DFT results

Compound	Space group	Functional	Longitudinal wave velocity of the polycrystalline aggregate [km/s]	Polycrystalline shear wave velocity [km/s]	θ_D from elastic constants [K]
WMoIrAl	F-43m	MACE-MPA-0 (machine-learned potential)	5.478	2.423	331.9